## CuHg2InS4 [Cm], -1.2% biaxial strain in the (100) plane
PET-OMat-S+D3(BJ) (machine-learned potential) results
volume per atom: 22.9 Å3/atom

## PbIrF<sub>6</sub> [R-3, rhombohedral]
r2SCAN meta-GGA results
formation enthalpy: -2.00 eV atom⁻¹

## CaReF6 [R-3], -2.4% uniaxial strain along [0001]
HSE06 hybrid DFT results
remark: doubtful: the cell may not be fully relaxed
energy at which optical absorption first reaches 10 per micrometre: 8.146 eV
reflectance R at λ = 589 nm: 3.040 %
refractive index n (λ = 589 nm): 1.422
refractive index n (λ = 193 nm): 1.538
k (193 nm): 0.017

## Ca2WSeO8 [P2/c], +1.5% uniaxial strain along [100]
DFT (PBEsol) results
volume per atom: 12.7 Å3/atom